## trigonal MnZnSe$_2$ (11$\bar{2}$0) surface (space group P3m1), slab thickness = 8.1 Å
DFT (PBEsol) results
surface energy: 0.4 J/m²

## monoclinic W$_2$Mo$_5$ (110) surface (space group C2/m), slab thickness = 13.0 Å
SevenNet-l3i5 (machine-learned potential) results
surface energy: 3.2 J/m²

## tetragonal VCoCu (100) surface (space group I4mm), slab thickness = 4.5 Å
DFT (PBE) results
surface energy: 2.5 J/m²

## orthorhombic ordered Ta$_{0.5}$Nb$_{0.5}$As$_{0.5}$P$_{0.5}$ (100) surface (space group Imm2), slab thickness = 8.4 Å
optB88-vdW results
remark: doubtful: it includes the strain energy of another functional's geometry
surface energy: 2.5 J/m²